- tetragonal RbAl$_2$SbTe$_2$ (space group P-4m2): optB86b-vdW magnetic moment per atom 0.00 Bohr magnetons per atom